Simulation summary

PBEsol gives tetragonal BaPd2CSe [P4mm] a unit cell dimension a of 3.865 angstrom, a lattice constant c of 6.320 angstrom, a theoretical density of 7.759 g cm⁻³ and a mean nearest-neighbour distance of 2.463 angstrom.

SevenNet-0 (machine-learned potential) gives HgInAl [F-43m] an average volume per atom of 25.6 Å3/atom.

LDA gives orthorhombic BaPbZr2O6 [Pmm2] (biaxially strained by -1.5% in the (001) plane) a unit cell dimension a of 4.067 angstrom, a unit-cell edge length b of 8.127 angstrom, a lattice constant c of 4.221 angstrom, a theoretical density of 7.414 g cm⁻³, a mean nearest-neighbour distance of 2.144 angstrom and a minimum distance from O to its nearest neighbors of 1.992 angstrom.

PBEsol gives ZnBi2PbO6 [R3] (remark: without LO-TO splitting) a highest optical phonon frequency at Γ of 534 cm^-1.

PBEsol predicts that orthorhombic In4B4As3Sb5 [Pmm2] has an average volume per atom of 23.4 Å3/atom.

rSCAN predicts that rhombohedral Fe3SeO6 [R3] (constrained to the Fe3SO6 lattice) has a maximum local spin moment of 3.888 Bohr magnetons.

PBE gives wilkmanite (Ni3Se4) [C2/m] a N(E) within ~0.2 eV of EF of 0.581 states/eV per atom.

PBE+D3(BJ) gives orthorhombic InB6Sb7 [Fmm2] an average volume per atom of 22.6 Å3/atom.